{"compound": "CuAs2O6", "space_group": "C2/m", "method": "r²SCAN", "rms displacement along one axis at 298 K (Cu) [Å]": 0.078, "rms displacement along one axis at 298 K (As) [Å]": 0.060, "rms displacement along one axis at 298 K (O) [Å]": 0.072}
{"compound": "Ga5As3S3", "space_group": "Pmm2", "method": "r²SCAN", "rms displacement along one axis at 298 K (Ga) [Å]": 0.098, "rms displacement along one axis at 298 K (As) [Å]": 0.089, "rms displacement along one axis at 298 K (S) [Å]": 0.106}
{"compound": "Cu2CdGeSe2S2", "space_group": "Fmm2", "method": "r²SCAN", "rms displacement along one axis at 298 K (Cu) [Å]": 0.133, "rms displacement along one axis at 298 K (Cd) [Å]": 0.126, "rms displacement along one axis at 298 K (Ge) [Å]": 0.091, "rms displacement along one axis at 298 K (Se) [Å]": 0.102, "rms displacement along one axis at 298 K (S) [Å]": 0.101}
{"compound": "CuS3O9", "space_group": "Cc", "method": "r²SCAN", "rms displacement along one axis at 298 K (Cu) [Å]": 0.115, "rms displacement along one axis at 298 K (S) [Å]": 0.129, "rms displacement along one axis at 298 K (O) [Å]": 0.155}
{"compound": "KPtIO6", "space_group": "P312", "method": "r²SCAN", "rms displacement along one axis at 298 K (K) [Å]": 0.125, "rms displacement along one axis at 298 K (Pt) [Å]": 0.072, "rms displacement along one axis at 298 K (I) [Å]": 0.073, "rms displacement along one axis at 298 K (O) [Å]": 0.095}
{"compound": "CaSc2VO6", "space_group": "P1", "method": "r²SCAN+U", "rms displacement along one axis at 298 K (Ca) [Å]": 0.083, "rms displacement along one axis at 298 K (Sc) [Å]": 0.068, "rms displacement along one axis at 298 K (V) [Å]": 0.064, "rms displacement along one axis at 298 K (O) [Å]": 0.079}
{"compound": "Al3AsTe3", "space_group": "Cm", "method": "r²SCAN+rVV10", "rms displacement along one axis at 298 K (Al) [Å]": 0.106, "rms displacement along one axis at 298 K (As) [Å]": 0.096, "rms displacement along one axis at 298 K (Te) [Å]": 0.109}
{"compound": "SbB3O6", "space_group": "C2", "method": "r²SCAN", "rms displacement along one axis at 298 K (Sb) [Å]": 0.080, "rms displacement along one axis at 298 K (B) [Å]": 0.081, "rms displacement along one axis at 298 K (O) [Å]": 0.099}
{"compound": "CoFeS2", "space_group": "Aem2", "method": "r²SCAN+rVV10", "rms displacement along one axis at 298 K (Co) [Å]": 0.108, "rms displacement along one axis at 298 K (Fe) [Å]": 0.100, "rms displacement along one axis at 298 K (S) [Å]": 0.104}
{"compound": "NaGe3P3", "space_group": "Pmc21", "method": "r²SCAN", "rms displacement along one axis at 298 K (Na) [Å]": 0.157, "rms displacement along one axis at 298 K (Ge) [Å]": 0.101, "rms displacement along one axis at 298 K (P) [Å]": 0.100}
{"compound": "HgCo(SCN)4", "space_group": "I-4", "method": "r²SCAN", "rms displacement along one axis at 298 K (Hg) [Å]": 0.198, "rms displacement along one axis at 298 K (Co) [Å]": 0.182, "rms displacement along one axis at 298 K (C) [Å]": 0.183, "rms displacement along one axis at 298 K (N) [Å]": 0.204, "rms displacement along one axis at 298 K (S) [Å]": 0.201}
{"compound": "Ca2GaSbSe5", "space_group": "Cmc21", "method": "r²SCAN+rVV10", "rms displacement along one axis at 298 K (Ca) [Å]": 0.126, "rms displacement along one axis at 298 K (Ga) [Å]": 0.101, "rms displacement along one axis at 298 K (Sb) [Å]": 0.104, "rms displacement along one axis at 298 K (Se) [Å]": 0.106}
{"compound": "CuZnGaSe3", "space_group": "Cm", "method": "r²SCAN", "rms displacement along one axis at 298 K (Cu) [Å]": 0.128, "rms displacement along one axis at 298 K (Zn) [Å]": 0.114, "rms displacement along one axis at 298 K (Ga) [Å]": 0.100, "rms displacement along one axis at 298 K (Se) [Å]": 0.097}
{"compound": "ditellurium pentoxide", "space_group": "P21", "method": "r²SCAN", "rms displacement along one axis at 298 K (Te) [Å]": 0.071, "rms displacement along one axis at 298 K (O) [Å]": 0.093}
{"compound": "BaAg2ZrS4", "space_group": "I222", "method": "r²SCAN+rVV10", "rms displacement along one axis at 298 K (Ag) [Å]": 0.171, "rms displacement along one axis at 298 K (Ba) [Å]": 0.124, "rms displacement along one axis at 298 K (Zr) [Å]": 0.116, "rms displacement along one axis at 298 K (S) [Å]": 0.129}
{"compound": "Cu8O7", "space_group": "I-4m2", "method": "r²SCAN", "rms displacement along one axis at 298 K (Cu) [Å]": 0.099, "rms displacement along one axis at 298 K (O) [Å]": 0.102}
{"compound": "LiLa2IrO6", "space_group": "P21/c", "method": "r²SCAN", "rms displacement along one axis at 298 K (Li) [Å]": 0.117, "rms displacement along one axis at 298 K (La) [Å]": 0.080, "rms displacement along one axis at 298 K (Ir) [Å]": 0.061, "rms displacement along one axis at 298 K (O) [Å]": 0.089}
{"compound": "Zn5Te4S", "space_group": "Imm2", "method": "r²SCAN+rVV10", "rms displacement along one axis at 298 K (Zn) [Å]": 0.120, "rms displacement along one axis at 298 K (Te) [Å]": 0.103, "rms displacement along one axis at 298 K (S) [Å]": 0.100}
{"compound": "CdGeAsP", "space_group": "I212121", "method": "r²SCAN", "rms displacement along one axis at 298 K (Cd) [Å]": 0.119, "rms displacement along one axis at 298 K (Ge) [Å]": 0.090, "rms displacement along one axis at 298 K (As) [Å]": 0.095, "rms displacement along one axis at 298 K (P) [Å]": 0.095}
{"compound": "TlLu(CO3)2", "space_group": "C2/c", "method": "r²SCAN", "rms displacement along one axis at 298 K (Tl) [Å]": 0.152, "rms displacement along one axis at 298 K (Lu) [Å]": 0.088, "rms displacement along one axis at 298 K (C) [Å]": 0.102, "rms displacement along one axis at 298 K (O) [Å]": 0.136}
{"compound": "Mg4Te3S", "space_group": "Pmm2", "method": "r²SCAN+rVV10", "rms displacement along one axis at 298 K (Mg) [Å]": 0.136, "rms displacement along one axis at 298 K (Te) [Å]": 0.127, "rms displacement along one axis at 298 K (S) [Å]": 0.118}
{"compound": "NiIn2Se4", "space_group": "P1", "method": "r²SCAN+rVV10", "rms displacement along one axis at 298 K (Ni) [Å]": 0.121, "rms displacement along one axis at 298 K (In) [Å]": 0.120, "rms displacement along one axis at 298 K (Se) [Å]": 0.117}
{"compound": "BaAg2SnS4", "space_group": "I222", "method": "r²SCAN", "rms displacement along one axis at 298 K (Ag) [Å]": 0.167, "rms displacement along one axis at 298 K (Ba) [Å]": 0.122, "rms displacement along one axis at 298 K (Sn) [Å]": 0.105, "rms displacement along one axis at 298 K (S) [Å]": 0.119}
{"compound": "CaBr2·6H2O", "space_group": "P321", "method": "r²SCAN+rVV10", "rms displacement along one axis at 298 K (Ca) [Å]": 0.117, "rms displacement along one axis at 298 K (O) [Å]": 0.146, "rms displacement along one axis at 298 K (H) [Å]": 0.209, "rms displacement along one axis at 298 K (Br) [Å]": 0.143}
{"compound": "silver hexafluorosilicate", "space_group": "C2/m", "method": "r²SCAN", "rms displacement along one axis at 298 K (Ag) [Å]": 0.169, "rms displacement along one axis at 298 K (Si) [Å]": 0.135, "rms displacement along one axis at 298 K (F) [Å]": 0.191}
{"compound": "LiAlAs2O7", "space_group": "C2", "method": "r²SCAN", "rms displacement along one axis at 298 K (Li) [Å]": 0.154, "rms displacement along one axis at 298 K (Al) [Å]": 0.066, "rms displacement along one axis at 298 K (As) [Å]": 0.061, "rms displacement along one axis at 298 K (O) [Å]": 0.088}
{"compound": "SbOF3", "space_group": "P212121", "method": "r²SCAN", "rms displacement along one axis at 298 K (Sb) [Å]": 0.078, "rms displacement along one axis at 298 K (O) [Å]": 0.104, "rms displacement along one axis at 298 K (F) [Å]": 0.124}
{"compound": "Al5As3Se3", "space_group": "Pmm2", "method": "r²SCAN", "rms displacement along one axis at 298 K (Al) [Å]": 0.097, "rms displacement along one axis at 298 K (As) [Å]": 0.089, "rms displacement along one axis at 298 K (Se) [Å]": 0.104}
{"compound": "Cu2ZnSnSe3S", "space_group": "P1", "method": "r²SCAN", "rms displacement along one axis at 298 K (Cu) [Å]": 0.130, "rms displacement along one axis at 298 K (Zn) [Å]": 0.115, "rms displacement along one axis at 298 K (Sn) [Å]": 0.097, "rms displacement along one axis at 298 K (Se) [Å]": 0.100, "rms displacement along one axis at 298 K (S) [Å]": 0.100}
{"compound": "berthierite (FeSb2S4)", "space_group": "Pnma", "method": "r²SCAN", "rms displacement along one axis at 298 K (Fe) [Å]": 0.114, "rms displacement along one axis at 298 K (Sb) [Å]": 0.109, "rms displacement along one axis at 298 K (S) [Å]": 0.109}
{"compound": "AgCuGa2Te2Se2", "space_group": "C2", "method": "r²SCAN+rVV10", "rms displacement along one axis at 298 K (Ag) [Å]": 0.157, "rms displacement along one axis at 298 K (Cu) [Å]": 0.143, "rms displacement along one axis at 298 K (Ga) [Å]": 0.111, "rms displacement along one axis at 298 K (Te) [Å]": 0.110, "rms displacement along one axis at 298 K (Se) [Å]": 0.111}
{"compound": "BaBe(PO4)F", "space_group": "Cc", "method": "r²SCAN", "rms displacement along one axis at 298 K (Ba) [Å]": 0.096, "rms displacement along one axis at 298 K (Be) [Å]": 0.085, "rms displacement along one axis at 298 K (P) [Å]": 0.074, "rms displacement along one axis at 298 K (O) [Å]": 0.097, "rms displacement along one axis at 298 K (F) [Å]": 0.108}